DFT results

## chalcopyrite MgP<sub>2</sub>Si in I-42d, light: sun, lifetime: 1, gap: HSE06, bands: semilocal
a photovoltaic cell's simulation (drift-diffusion, with HSE06's gap and AMSET on r2SCAN's bands) results
cell efficiency in sunlight: 4.1 %
open-circuit voltage in sunlight: 1.20 V
short-circuit current per watt in sunlight: 42 mA/W
fill factor in sunlight: 82 %